Calculated properties

## ScAl (space group Pm-3m), dissolved Li, rich limits set by the pure elements or spontaneous vacancies, ignoring other compounds
RPBE on r2SCAN geometries results
remark: the same calculation in r2SCAN missed its lab check; this route is in doubt
equilibrium activation energy of diffusion by Sc vacancies, from its most stable site (Sc-rich): 3.42 eV
equilibrium activation energy of diffusion by Al vacancies, from its most stable site (Sc-rich): 2.99 eV
equilibrium activation energy of diffusion by Sc vacancies, from its most stable site (Al-rich): 1.67 eV
equilibrium activation energy of diffusion by Al vacancies, from its most stable site (Al-rich): 4.69 eV